Simulation summary

With DFT-PBEsol, we obtain for Zr3PtNiAgAl3 (P-62m, hexagonal) a calculated VBM–CBM gap of 0.00 eV.

Calculations on Ti2Ni4ZnAl (P-3m1, trigonal) with DFT-PBEsol (remark: without LO-TO splitting) yield a highest-frequency Γ mode without LO–TO splitting of 390 1/cm.

With EAM (force field), we obtain for AlAg2Cu5 (C2/m, monoclinic) (remark: without LO-TO splitting) a highest-frequency Γ mode without LO–TO splitting of 260 1/cm.

Calculations on Ba3Ga2O6 (I4/mmm, tetragonal) (under an applied pressure of 5 GPa) with SCAN yield a calculated minimum direct band gap of 2.018 eV.

Calculations on Au3Ge (Pmmn) with PET-OMat-S (machine-learned potential) yield a Hill-averaged shear modulus G_H of 14.21 GPa, a VRH-averaged elastic modulus E of 40.85 GPa, a VRH Poisson's ratio of 0.438, an aggregate compressional wave velocity V_P of 2.910 km s⁻¹, a polycrystalline shear wave velocity of 0.967 km s⁻¹ and a θ_D^el of 124.7 K.

With PBE0, we obtain for CaC2 (I4/mmm, tetragonal) ((110)-plane biaxial strain: -1.2%) a calculated VBM–CBM gap of 3.01 eV.

With DFT-PBEsol, we obtain for Zr2Co3NiSi4 (P-4m2, tetragonal) (remark: without LO-TO splitting) a highest-frequency Γ mode without LO–TO splitting of 509 1/cm.

With DFT-PBEsol, we obtain for SrMgLa2O5 (Immm) a polycrystalline shear wave velocity of 2.639 km s⁻¹ and a θ_D^el of 359.2 K.

Calculations on ZrSn2 (I4_1/amd, tetragonal) with DFT-r2SCAN yield a heat of formation of -0.32 eV/atom.

Calculations on LaLi2BiS4 (P2/m, monoclinic) with DFT-PBEsol yield a heat of formation of -1.32 eV/atom.

Calculations on Hg4PbSe2Te3 (R3m, rhombohedral) with DFT-PBEsol yield an atomic volume of 34.3 Å³ per atom.

Calculations on BaRhO6Cl (P312, trigonal) with DFT-PBEsol (remark: doubtful) yield an ε_∞ (isotropic average) of 10.14 and a directionally averaged long-wavelength refractive index of 3.184.

With PET-OMat-S (machine-learned potential), we obtain for Ti8Fe6CoIr (I4/mmm) a lowest zone-center optical phonon frequency (negative if imaginary) of 78.58 1/cm.

Calculations on InGa2AlP4 (I-4, tetragonal) with MACE-MPA-0 (machine-learned potential) yield a C44 of 50.88 GPa, a VRH Poisson's ratio of 0.286, an estimated Vickers hardness (empirical correlation) of 6.212 GPa, an aggregate compressional wave velocity V_P of 6.029 km s⁻¹, a polycrystalline shear wave velocity of 3.300 km s⁻¹ and a θ_D^el of 389.4 K.

Calculations on LaIrSbO6 (P312, trigonal) (under biaxial strain of -4.5% in the (0001) plane, other dimensions fixed) with DFT-PBEsol yield a net magnetic moment μ of 0.11 μ_B/atom.

With DFT-r2SCAN, we obtain for CuAsN2 (I-42d, tetragonal) a B_0 of 171 GPa.

Calculations on Pd5AuSn3 (P6_3/mcm, hexagonal) (under an applied pressure of 7.5 GPa) with DFT (LDA) yield a D(E) averaged from about 0.4 eV below to about 0.4 eV above E_F of 0.330 states/eV per atom.

With DFT-PBEsol, we obtain for MnCo4Pt (P2/m, monoclinic) (uniaxial ε_[100] = +4.5%, ε_⊥ = 0) a D(E) averaged from about 0.2 eV below to about 0.2 eV above E_F of 0.940 states/eV per atom, a spin polarisation of the electronic states near the Fermi level of -48.10 %, a largest single-site spin moment (m_max) of 2.952 μB and a uniaxial stress (+ tensile, − compressive) of 15.45 GPa.

Calculations on Co3PtCu4 (P2/m, monoclinic) ((001)-plane biaxial strain: -1.6%) with DFT-r2SCAN yield an atomic volume of 11.9 Å³ per atom.

Calculations on Sr2GeO2S2 (C2/m) with WC yield a m_e* of 0.33 m₀.

Calculations on ZrTaFe3Co (R3m, rhombohedral) with DFT-PBEsol yield a net magnetic moment μ of 0.00 μ_B/atom.

With DFT-PBEsol, we obtain for Sr2Zn2GeSn (P-6m2, hexagonal) a C33 of 52.02 GPa, a C44 of 31.81 GPa, a VRH Poisson's ratio of 0.210, an aggregate compressional wave velocity V_P of 4.092 km s⁻¹, a polycrystalline shear wave velocity of 2.480 km s⁻¹ and a θ_D^el of 277.0 K.

With rev-vdW-DF2, we obtain for Ga3SbSTe5 (R3m, rhombohedral) an atomic volume of 26.8 Å³ per atom.

Calculations on Co4CuAl5 (P4/mmm) with PET-OMat-S (machine-learned potential) yield an atomic volume of 11.9 Å³ per atom.